Computed values

La2Ni2Te (R-3m)
functional: phonons alone in r2SCAN, at 300 K
r2SCAN electron mean free path at room temperature: 3.2 nm

Ni3InGa2 intermetallic (P6/mmm)
functional: phonons alone in r2SCAN, at 300 K
r2SCAN electron mean free path at room temperature: 16.8 nm